{"compound": "[CeF4(H2O)4](aq)", "system": "dodecahedral, singlet", "method": "B3LYP-D4/C-PCM with no outer waters", "shortest bond length from Ce to F [Å]": 2.135, "longest bond length from Ce to F [Å]": 2.140, "shortest bond length from Ce to water [Å]": 2.613, "longest bond length from Ce to water [Å]": 2.635}